Calculated properties

Formula & Space group & System & Functional & Bader charge of one Zr atom 2.9 Å from the defect center [e] & Bader charge of one O atom 3.0 Å from the defect center [e] & Average Bader charge of 2 O atoms 3.1 Å from the defect center [e] & Bader charge of one O atom 3.2 Å from the defect center [e] & Bader charge of one O atom 3.3 Å from the defect center [e] & Bader charge of one O atom 3.6 Å from the defect center [e] \\
\hline
ordered Hf$_{0.5}$Zr$_{0.5}$O$_{2}$ & Pc, #7 & N$_{O}$-La$_{Hf}$ complex, polar orthorhombic, layer-by-layer Hf/Zr ordering on (001), defect charge 0, O site (nearest neighbors: 2 Hf at 2.12–2.24 Å, 2 Zr at 2.15–2.26 Å) & r2SCAN meta-GGA & 2.63 & -1.35 & -1.31 & -1.34 & -1.33 & -1.31 \\